Calculated properties

r²SCAN run on hexagonal Mg₅Pd₂ intermetallic (No. 194) finished: reflectance (450 nm) = 70 %, reflectance (550 nm) = 76 %, reflectance (633 nm) = 76 %, reflectance (650 nm) = 76 %
r2SCAN+rVV10 run on trigonal GeAs₄Se₇ (No. 164) finished: electrons per atom (filled shells, Se 4p) = 4.3, band centre from the valence band top (filled shells, Se 4p) = -3.13 eV